First-principles data

With ωB97M-V//ωB97X-D3(BJ), we obtain for the gas-phase dissociative ionization e⁻ + HiPr-fmd → iPr-fmd⁺ (rearranged) + H + 2 e⁻ (parent molecule: N,N'-diisopropylformamidine) a thermochemical threshold energy at 0 K of 9.70 eV.

Calculations on Mo2BC [Cmcm] (geometry optimized at the r²SCAN level, axis convention c < a < b) with LAK + Boltzmann transport with a constant mean free path (remark: the same calculation in r2SCAN missed its lab check; the lattice has imaginary phonons at 295 K in one or more functionals; so anisotropic that a polycrystal's value can lie far from the mean) yield an ordinary weak-field Hall coefficient at 295 K (negative if electron-like) (field along a) of -1.47 ×10⁻¹⁰ m³/C, an ordinary weak-field Hall coefficient at 295 K (negative if electron-like) (field along b) of -1.75 ×10⁻¹⁰ m³/C, an ordinary weak-field Hall coefficient at 295 K (negative if electron-like) (field along c) of -2.53 ×10⁻¹⁰ m³/C and an ordinary weak-field Hall coefficient at 295 K (negative if electron-like) (averaged over directions) of -1.92 ×10⁻¹⁰ m³/C.

With r²SCAN, we obtain for an O atom (bonded to 4 In; 3.06 Å from the defect) at an O vacancy holding two H (charge +2; as one H on metal and a hydroxyl; the missing O was bonded to 3 In; nearest metals In at 2.0 Å, In at 2.3 Å, In at 2.6 Å, In at 2.9 Å and In at 3.3 Å) in amorphous In-Ga-Zn oxide (In:Ga:Zn = 5:1:6) (remark: such values missed their lab check; a learned potential made the glass) a quadrupole coupling C_Q of ¹⁷O of -1.57 MHz and a field-gradient asymmetry η of 0.51.

Calculations on interstitial Li in cubic La2O3 [Ia-3] with DD-RSH-CAM (remark: r2SCAN misplaces the host's 4f levels; a lower state may be missing; a less sure level; may be too shallow; the host's gap may be too wide; this method missed its lab check) yield a transition level above valence band (+1/0) of 5.32 eV and a transition level below conduction band (+1/0) of 0.89 eV.

With HISS, we obtain for a Si dangling bond (backed by two Si and one Ge, a centre of the Pb family) near the interface of SiO2 on Si0.75Ge0.25(001) coherently strained to Si (0.9 Å into the Si0.75Ge0.25 from interface 1, total charge +1, reaction: Si-H → bare Si + H in a nearby bond) (remark: one path at one site in one model; more than one step, with one saddle converged; the products have a lower arrangement; the same calculation in HSE06 missed its lab check) a reverse barrier of 0.81 eV.

With PBEsol on r2SCAN geometries, we obtain for slip by [001] on (110) in CuBe [Pm-3m] (remark: not checked against measurements) a unstable stacking fault energy (relaxed only along the normal) of 1219 mJ/m².

Calculations on the gas-phase dissociative ionization e⁻ + SnCl2(AsH3) → SnCl2⁺ + AsH3 + 2 e⁻ with r2SCAN-D4//ωB97X-D3(BJ) (remark: not checked against measurements) yield a thermochemical threshold energy at 0 K of 10.18 eV.

With r2SCAN-D4//ωB97X-D3(BJ), we obtain for the gas-phase dissociative ionization e⁻ + HfCl3(dmp) → HfCl2(dmp)⁺ + Cl + 2 e⁻ (dmp: 3-dimethylaminopropyl) (remark: not checked against measurements) a thermochemical threshold energy at 0 K of 10.52 eV.

Calculations on rocksalt HfN [Fm-3m] with LAK (remark: not checked against measurements) yield a product ρλ of resistivity and mean free path (constant mean free path) of 6.63 ×10⁻¹⁶ Ω m².

Calculations on the etch step (*Si)GeBr3 + HF(g) + H2O(g) → *SiH + GeBr3F(g) + H2O(g) (HF breaking the last Ge-Si back bond, with H2O as the proton's relay) on Si(111) surface with each topmost Si atom bonded to one H atom (simulation box with 1.15 nm² in-plane area) with r2SCAN+rVV10 yield a lower bound on the transition state's imaginary frequency of 1141 cm-1.

With LAK on r2SCAN geometries, we obtain for an O atom (bonded to 3 In; 3.53 Å from the defect) at an O vacancy holding one H (charge -1; as H on metal; the missing O was bonded to 1 In and 2 Ga; nearest metals Ga at 1.7 Å, Ga at 1.9 Å, In at 2.0 Å, In at 3.2 Å and Ga at 3.2 Å) in amorphous In-Ga oxide (In:Ga = 3:1) (remark: such values missed their lab check; a learned potential made the glass; it may ionize in a larger cell; metals trap two of the electrons, and in HSE06 such forms are almost never as stable as charge +1) a quadrupole coupling C_Q of ¹⁷O of 5.00 MHz.

With r2SCAN+rVV10, we obtain for Zr-alloyed CaTiO3 perovskite with 1 Zr on the Ti sublattice per 8 formula units (unstressed P1 phase) (remark: not checked against measurements) an effective coordination number of Ti of 5.8, a largest displacement of Ti from its ideal site of 0.11 Å, a mean bond length of Zr of 2.062 Å, a shortest bond of Zr of 2.059 Å, an effective coordination number of Zr of 6 and a largest displacement of Zr from its ideal site of 0.01 Å.

With (RPA+rSE)@PBEsol//r2SCAN+rVV10, we obtain for the reaction O(surface) + H2S(g) → S(surface) + H2O(g) on initially bare bixbyite In2O3(111), after replacing 5.1 O per nm² by S (periodic surface cell, 1.78 nm² in area) (remark: not checked against measurements) a mean reaction energy (from zero up to this coverage) of -0.72 eV.

With HSE06, we obtain for a N substitutional on C in 3C-SiC [F-43m] (q = +1) an on-site force constant of N (in any direction) of 19.4 eV/Å².

Calculations on gaseous In(OH)2 (name: dihydroxoindium) with binary-encounter-Bethe (BEB) theory on Hartree-Fock orbitals with an ωB97M-V threshold (remark: not checked against measurements) yield a total electron-impact ionization cross section at 10 eV of 0.135 Å², a total electron-impact ionization cross section at 12 eV of 0.330 Å², a total electron-impact ionization cross section at 15 eV of 0.975 Å², a total electron-impact ionization cross section at 20 eV of 2.37 Å², a total electron-impact ionization cross section at 30 eV of 4.42 Å² and a total electron-impact ionization cross section at 50 eV of 6.57 Å².

With transition-state theory on ωB97M-V//r2SCAN+rVV10, we obtain for the reaction Hf(OtBu)4 → Hf(OtBu)3* + OtBu* (Hf(OtBu)4 = tetrakis(tert-butoxo)hafnium) on amorphous HfO2 surface bearing 6.7 OH groups per nm² (2.39 nm² supercell, gas pressure 10 Pa) (remark: r2SCAN+rVV10 missed its lab check on sticking probabilities; a higher saddle may lie on the way; an approximate top, which may be no true saddle; one patch of a glass that a learned potential made; with estimated vibrations) a log10 of the rate constant of the reaction from the adsorbed state in s⁻¹ (250 °C) of 3.5.

With r2SCAN molecular dynamics, we obtain for one impact of a neutral 42 eV Ar atom on graphite (0001) (incident along the normal, aimed at a point 0.1 Å from the highest C atom, on a line that passes 0.10 Å from C at the top and 1.36 Å from C at the top, slab at 0 K, depths below the host's highest atom, negative above it) (remark: one trajectory, not a mean) a kinetic energy of the projectile (at 0.9 fs) of 42.03 eV, a kinetic energy of the projectile (at 5.5 fs) of 41.79 eV, a kinetic energy of the projectile (at 10.1 fs) of 39.65 eV, a kinetic energy of the projectile (at 15 fs) of 30.16 eV, a kinetic energy of the projectile (at 19.8 fs) of 14.13 eV and a kinetic energy of the projectile (at 22.3 fs) of 7.32 eV.

Calculations on the H-transfer step from adsorbed CH2CH(CH)O to the Mo(111) surface, CH2CH(CH)O* → CH2CH(C)O* + H* with harmonic transition-state theory on optB88-vdW//rev-vdW-DF2 (remark: the same calculation in rev-vdW-DF2 missed its lab check on barriers) yield a log10 of the forward rate constant in s⁻¹ (200 °C) of 10.3, a log10 of the forward rate constant in s⁻¹ (300 °C) of 10.8, a log10 of the forward rate constant in s⁻¹ (400 °C) of 11.1 and a log10 of the backward rate constant in s⁻¹ (300 °C, per site at unit coverages) of 4.2.

Calculations on the surface reaction HF_ads + O_ads → OH_ads + F_ads on Cu(111) with rev-vdW-DF2 (remark: not checked against measurements) yield a reaction energy (each species adsorbed separately) of -0.80 eV.

With DD-r2SCAN, we obtain for an In substitutional on Sn in cassiterite (SnO2) (most favourable atomic arrangement for each defect charge) (remark: not checked against measurements) a relaxation volume (charge 0) of 5.6 Å³.

With r2SCAN-D4//ωB97X-D3(BJ), we obtain for the gas-phase electron-impact dissociative ionization e + AlBr3(CO) → AlBr2(CO)⁺ + Br + 2e (remark: not checked against measurements) a thermochemical threshold energy at 0 K of 11.26 eV.

Calculations on Si (Fd-3m) with Ge on 3.12% of the Si sites (1.5×10²¹ cm⁻³) (periodic array of neutral dopants, at the undoped r2SCAN lattice, no spin-orbit coupling) with r²SCAN (remark: not checked against measurements) yield a band velocity relative to the undoped band's (corrected for the array's band folding, conduction band, at the level that one electron per dopant would reach) of 1, a spectral weight kept by the unfolded band (conduction band, at the level that one electron per dopant would reach) of 99 %, a share of the band on Ge (conduction band, at the level that one electron per dopant would reach) of 3.8 % and a share of the band on the replaced atom before doping (conduction band, at the level that one electron per dopant would reach) of 3.1 %.

With rev-vdW-DF2, we obtain for solid Zr(C8H16NO)4 (C8H16NO has SMILES CC(C)N=C([O-])C(C)(C)C) (molecular crystal, space group Cc, 2 formula units per primitive cell) a mean Zr-O bond length of 2.219 Å, a mean Zr-N bond length of 2.314 Å, a shortest intermolecular H-H contact of 2.21 Å, a shortest intermolecular C-H contact of 2.84 Å and a shortest intermolecular C-C contact of 3.50 Å.

Calculations on Br in place of one Si atom in the top plane of the Si-terminated MnP-type RhSi(011) surface (axes b < a < c) with rev-vdW-DF2 (remark: this method missed its lab check on pure metals; reference state: a whole plane shifted sideways, so it may depend on the slab's size) yield a segregation energy (from the like site 4.2 Å deep, negative if this site is favored) of -2.88 eV.

With optB88-vdW//PBE0-D3(BJ), we obtain for the gas-phase reaction Co2(CO)8 → 2 Co(CO)4 (remark: not checked against measurements) a dissociation enthalpy at 298 K of 141.4 kJ/mol.

Calculations on the gas-phase dissociation AlBr⁻ → Al⁻ + Br with ωB97M-V//ωB97X-D3(BJ) (remark: not checked against measurements) yield a dissociation energy at 0 K of 4.35 eV.

With RPBE ΔSCF on r2SCAN+rVV10 geometries, we obtain for a C atom (bonded to 3 H and O) of intact adsorbed MeOH on (111)-oriented CoSi2 with a bare surface ending in the atomic planes Si, Co, Si (adsorbed at an areal density of 0.91/nm²) (remark: its lab check passed, but had no case like this) a core-level C 1s binding energy (from the Fermi level, calibrated to one measured line) of 286.67 eV.

Calculations on a surface Si atom (bonded to 2 Si and 4 Ti, and to O and Mo of the adsorbate; 0.2 Å below the adsorbate-free surface's top heavy atom) beside reacted MoO2Cl2 (split into ClMoO2 (on Si and Ti) and Cl (on Ti)) on bare C54-phase TiSi2(001) (adsorbed at an areal density of 0.64/nm²) with RPBE ΔSCF on r2SCAN+rVV10 geometries (remark: its lab check passed, but had no case like this; the thin slab distorts; the surface is metastable, as it has a lower form; other products may be lower) yield a core-level Si 2p3/2 binding energy (from the Fermi level, calibrated to one measured line) of 99.62 eV and a core-level Si 2p3/2 binding-energy shift (relative to the substrate's own line) of 0.54 eV.

Calculations on the wet-etch step in which F⁻(aq) cleaves the Si-Si bond of SiH2(OH)-Si(GeH3)3 (cluster model of SiGe) (with 3 extra explicit water molecules and 1 M etchant, via an associative route) with LC-ωPBE-D3(BJ)/SMD//B3LYP-D4 (remark: this method missed its lab check; the change with temperature is unreliable) yield a log10 of the Eyring rate per bond in s⁻¹ (80 °C, 1 mol/L of etchant) of 2.4.

With scalar-relativistic r2SCAN, we obtain for a free pair of neutral phosphorus and xenon atoms (μ < 0 if Xe is δ−, lowest-energy electronic solution found) a dipole moment (3.25 Å apart) of 0.56 D, a dipole moment (3.5 Å apart) of 0.33 D and a dipole moment (3.75 Å apart) of 0.18 D.

With HSE06, we obtain for a single oxygen vacancy flanked by 2 N that substitute for 2 O, near the interface of amorphous Al2O3 on amorphous InGaZnO4 (within non-crystalline InGaZnO4, 1.5 Å from interface no. 1) (remark: one site in one model; the defect moves or rebonds away from this site) a net spin moment (charge state +4) of 2 μB and a largest Hirshfeld spin of one atom, on N (charge state +4) of 0.80 μB.

Calculations on the reaction 1/2 O2(g) → O(surface) on O-adsorbed Al(111) (θ = 7.3 O/nm², initially adsorbate-free surface) (periodic surface cell, 0.83 nm² in area) with rev-vdW-DF2//r2SCAN+rVV10 (remark: r2SCAN+rVV10 missed its lab check) yield a mean reaction energy (from zero up to this coverage) of -4.68 eV and a mean reaction energy (from 4.8 per nm² up to this coverage) of -4.79 eV.